Computed values

According to r²SCAN, tetragonal V14MoRu (P4/mmm, No. 123) has a mean atomic volume of 13.4 Å^3/atom.
According to r²SCAN, tetragonal Sr2PdAuN (P4/mmm, No. 123) has a ρ × λ (worst axis) of 38.6 ×10⁻¹⁶ Ω m².